DFT results

anatase TiO2 with 1 Mg for Ti and 1 interstitial Mg in 8 formula units, lowest arrangement found, stress-free, space group P1, the ideal anatase cell's axes a ≤ b / PBEsol on r2SCAN+rVV10 geometries (remark: this method missed its lab check) / optical permittivity along a: 6.09 / optical permittivity along b: 5.79 / optical permittivity along c: 5.53
TiO2 (rutile), (100) film clamped to the lattice of SnO2, space group Pnn2, the ideal rutile cell's axes / PBEsol on r2SCAN+rVV10 geometries (remark: this method missed its lab check) / optical permittivity along a: 6.72 / optical permittivity along b: 7.47 / optical permittivity along c: 6.96
perovskite-structured KTaO3, (001) film at 0% biaxial strain, space group Pm-3m, pseudocubic axes a ≤ b / PBEsol (remark: the same calculation in PBEsol on the r2SCAN+rVV10 structure missed its lab check) / optical permittivity along a: 5.47 / optical permittivity along b: 5.47 / optical permittivity along c: 5.47
anatase TiO2 supercell of 16 formula units with 1 Ti replaced by Y and 1 H added interstitially, lowest-energy config. found, stress = 0, SG Pm, ideal anatase axes a ≤ b / PBEsol (remark: the same calculation in PBEsol on the r2SCAN+rVV10 structure missed its lab check) / optical permittivity along a: 6.37 / optical permittivity along b: 6.48 / optical permittivity along c: 5.95
perovskite-phase SrTiO3 with La occupying 1 of the Sr sites and N occupying 1 of the O sites in 8 formula units, lowest-energy configuration found, zero stress, space group C2, pseudocubic axes with a ≤ b ≤ c / LDA (remark: the same calculation in PBEsol on the r2SCAN+rVV10 structure missed its lab check) / optical permittivity along a: 6.46 / optical permittivity along b: 6.46 / optical permittivity along c: 7.01
anatase TiO2 with 1 Mg for Ti and 1 O vacancy in 16 formula units, lowest arrangement found, stress-free, space group Pm, the ideal anatase cell's axes a ≤ b / PBEsol (remark: the same calculation in PBEsol on the r2SCAN+rVV10 structure missed its lab check) / optical permittivity along a: 6.40 / optical permittivity along b: 6.09 / optical permittivity along c: 5.87
rutile TiO2 with 1 Ti replaced by Ga and 1 interstitial hydrogen in a supercell of 8 formula units, space group P1, lowest-energy configuration sampled, fully relaxed at zero pressure, a ≤ b in the parent rutile frame / PBEsol (remark: the same calculation in PBEsol on the r2SCAN+rVV10 structure missed its lab check) / optical permittivity along a: 6.51 / optical permittivity along b: 6.57 / optical permittivity along c: 7.61
rutile TiO2 with 2 Ga for Ti and 1 O vacancy in 12 formula units, lowest arrangement found, stress-free, space group Pmm2, the ideal rutile cell's axes a ≤ b / LDA (remark: the same calculation in PBEsol on the r2SCAN+rVV10 structure missed its lab check) / optical permittivity along a: 6.43 / optical permittivity along b: 6.43 / optical permittivity along c: 7.66
anatase polymorph of TiO2, (100) film at +3% biaxial strain, space group Imma, the ideal anatase cell's axes / PBEsol on r2SCAN+rVV10 geometries (remark: this method missed its lab check) / optical permittivity along a: 7.13 / optical permittivity along b: 6.48 / optical permittivity along c: 6.21
anatase TiO2 with 1 Al for Ti and 1 V for Ti in 8 formula units, lowest arrangement found, stress-free, space group P2, the ideal anatase cell's axes a ≤ b / PBEsol (remark: the same calculation in PBEsol on the r2SCAN+rVV10 structure missed its lab check) / optical permittivity along a: 6.72 / optical permittivity along b: 6.72 / optical permittivity along c: 6.42
perovskite (SrTiO3)_4 cell with Mg occupying 1 and Ta occupying 2 of the Ti positions, stress-free P-1 structure, most stable ordering found, pseudocubic frame with a ≤ b ≤ c / PBEsol on r2SCAN+rVV10 geometries (remark: this method missed its lab check; its symmetry isn't settled) / optical permittivity along a: 4.96 / optical permittivity along b: 4.96 / optical permittivity along c: 5.04
a (101) superlattice of rutile TiO2 and SiO2, 1 and 3 cation planes in turn, stress-free, space group P21, the ideal rutile cell's axes / LDA (remark: the same calculation in PBEsol on the r2SCAN+rVV10 structure missed its lab check) / optical permittivity along a: 4.56 / optical permittivity along b: 4.55 / optical permittivity along c: 4.74
anatase-type TiO2 containing 2 oxygen vacancies and 4 Ti-site Ga for every 8 formula units, lowest in energy of the arrangements tried, cell shape and volume relaxed, space group P1, parent anatase cell axes with a ≤ b / PBEsol on r2SCAN+rVV10 geometries (remark: this method missed its lab check; the anatase cell is probably only metastable; the anatase cell is partly reconstructed) / optical permittivity along a: 4.72 / optical permittivity along b: 4.90 / optical permittivity along c: 5.20
rutile cell of 8 TiO2 formula units in which 1 Sc and 1 V occupy Ti sites, space group P1, lowest-energy configuration sampled, fully relaxed at zero pressure, a ≤ b in the parent rutile frame / PBEsol (remark: the same calculation in PBEsol on the r2SCAN+rVV10 structure missed its lab check) / optical permittivity along a: 6.58 / optical permittivity along b: 6.56 / optical permittivity along c: 7.89
anatase TiO2 with 1 Hf for Ti in 8 formula units, (101) film at -2% biaxial strain, space group Cm, the ideal anatase cell's axes / LDA (remark: the same calculation in PBEsol on the r2SCAN+rVV10 structure missed its lab check) / optical permittivity along a: 6.31 / optical permittivity along b: 6.64 / optical permittivity along c: 5.85
perovskite KNbO3, (001) film at 0% biaxial strain, space group R3m, pseudocubic axes a ≤ b / PBEsol (remark: the same calculation in PBEsol on the r2SCAN+rVV10 structure missed its lab check) / optical permittivity along a: 5.57 / optical permittivity along b: 5.57 / optical permittivity along c: 5.55